Computed values

r2SCAN gives NaPrNi2O6 (R32) a volume of 10.2 Å³/atom.
HSE06 gives YHfTaO6 (Pc) a computed band gap of 4.99 eV.
r2SCAN+rVV10 gives hexagonal cesium cadmium chloride (P63/mmc) a density of 4.04 g/cm³, an energy above competing phases of -13 meV/atom and a cohesive energy of 3.07 eV/atom. Experiment gives it a density of 3.96 g/cm³ (single crystal, measured density).
r2SCAN predicts that sodium cuprate(III) (C2/m) has a density-of-states mass of the electrons of 2.032 mₑ, an electron mass in the lightest direction of 0.521 mₑ, an electron mass in the heaviest direction of 5.829 mₑ, an electrons' distance to the next band at their edge of 5.00 eV, a density-of-states mass of the holes of 5.511 mₑ and a hole mass in the lightest direction of 1.792 mₑ.
vdW-DF-cx predicts that AgAuBr2 (C2/m) has a density of 6.91 g/cm³ and an energy above competing phases of 51 meV/atom.
r2SCAN predicts that stibnite (antimony trisulfide) has a density of 4.35 g/cm³, an energy above competing phases of -55 meV/atom and a cohesive energy of 3.09 eV/atom. Experimentally, Sb2S3 (Pnma) has a density of 4.64 g/cm³ (288 to 298 K) and a cohesive energy of 3.12 eV per atom (heats of formation).
r2SCAN predicts that KHgAu5S4 (P2/m) has an energy of formation of -0.31 eV/atom.
PBEsol gives MgGa3Ge (P4/nmm) (compare: mixture) a volume in PBEsol of 18.74 Å³ per atom and a formation energy in PBEsol of -0.031 eV per atom.
r2SCAN+rVV10 gives bismuth oxysulfide (Pnnm) a density-of-states mass of the electrons of 0.23 mₑ, an electron mass in the lightest direction of 0.18 mₑ, an electron mass in the heaviest direction of 0.37 mₑ, an electrons' distance to the next band at their edge of 0.75 eV, a density-of-states mass of the holes of 3.20 mₑ and a hole mass in the lightest direction of 0.53 mₑ.
r2SCAN+rVV10 predicts that platinum disulfide (P63mc) has an energy of formation of -0.44 eV/atom. Measurements on PtS2 (P-3m1) find a formation enthalpy of -108.8 kJ/mol, or -0.3759 eV/atom.
r2SCAN predicts that In2S2Br (C2/m) has a density-of-states mass of the electrons of 0.37 mₑ, an electron mass in the lightest direction of 0.34 mₑ, an electron mass in the heaviest direction of 0.46 mₑ, an electrons' distance to the next band at their edge of 0.85 eV, a density-of-states mass of the holes of 3.05 mₑ and a hole mass in the lightest direction of 1.07 mₑ.
r2SCAN gives Tc4MnFeGe2 (P4/mmm) a largest atomic moment of 2.91 μB, a magnetisation of 0.00 T, a size of the spin polarisation at Fermi level of 0.0 % and a lead of parallel spins over the best other order of -11.1 meV per magnetic atom.